DFT results

When monoclinic Bi₂MgO₄ (C2/m, No. 12) is calculated with hybrid DFT (HSE06), the minimum interatomic distance is 2.047 Å.

When trigonal AlB₃N₆Sc₂ (P31m, No. 157) is calculated with DFT (PBEsol), the calculated E_gap is 2.27 eV.

When a (112̄0)-oriented wurtzite MgS surface (P6₃mc, No. 186) (10.1 Å thick film) is calculated with DFT (r2SCAN), the ionization energy is 6.68 eV.

We ran DFT (r2SCAN) on the point defect Ga(Al) (13-fold site) in tetragonal Al₃FeMn₂ (P4/mmm, No. 123) (substituted fraction x = 1/12) and found that its N(E) within ~0.4 eV of EF is 0.659 states/eV per atom, its electron spin polarization in an energy window around EF is -33.53 %, its net μ_spin per cell is 24.21 Bohr magnetons and its maximum local spin moment is 3.167 Bohr magnetons.